{"compound": "GeNa₂O₄Zn", "space_group": "C222₁, No. 20", "method": "PBEsol+D3", "electron effective mass [m_e]": 0.36}
{"compound": "(010)-oriented FeB-type titanium monosilicide surface", "system": "5.5 Å film", "method": "PBE", "density of states within about 0.2 eV of the Fermi level [states/eV per atom]": 0.601}